Q: What does rev-vdW-DF2 give for an atomically thin sheet of tungsten(IV) telluride (two monolayers in the same orientation, tellurium above tungsten)?
A: The calculated smallest direct gap is 1.058 eV.

Q: What does PBE+D3(BJ) give for an atomically thin sheet of bismuth sulphide?
A: The energy of formation is -0.42 eV per atom.